First-principles data

r2SCAN molecular dynamics predicts that the recoil ejection of F from the surface of α-cristobalite SiO₂(101) with 4.9 nm⁻² of single (non-geminal) silanols and 0.6 nm⁻² of added HF (kick along the outward normal to the F atom, which has 1 F-Si bond to the surface and lies 1.62 Å below the highest atom, 1.63 nm² cell at 0 K, one trajectory after a recoil of 8.628 eV) has a perpendicular kinetic energy E⊥ of F at 63.34 fs of 1.44 eV, a perpendicular kinetic energy E⊥ of F at 76.84 fs of 1.21 eV, a perpendicular kinetic energy E⊥ of F at 91.84 fs of 1.08 eV, a perpendicular kinetic energy E⊥ of F at 106.84 fs of 1.01 eV and a perpendicular kinetic energy E⊥ of F at 123.34 fs of 0.94 eV.